[PBEsol] NbCoSn half-Heusler, -1.5% biaxial strain in the (001) plane (remark: doubtful): static relative permittivity = 34.8